CsGe6Nb24Te24 (P2/m) | r²SCAN+rVV10 | density ρ 6.56 g/cm3 | decomposition energy (negative if stable) -1 meV per atom | cohesive energy of the solid 5.13 eV/atom | total DOS at the Fermi energy 0.12 per eV per atom
orthorhombic yttrium silicide (Y$_2$Si$_3$) (Amm2), (115) surface plane | r²SCAN+rVV10 | surface formation energy 1.13 J/m2
monoclinic Mg$_7$MnGa$_8$Al$_8$O$_{32}$ (C2) | r2SCAN (remark: the magnetic order is undecided) | highest magnetic moment on any atom 4.10 μB | magnetic polarization J 0.11 T | energy of the lowest non-ferromagnetic order relative to the ferromagnetic state 0.0 meV per magnetic atom
Dy3CdO2(BH4)2Br4F (P3) | r²SCAN+rVV10 | density ρ 5.45 g/cm3 | decomposition energy (negative if stable) 37 meV per atom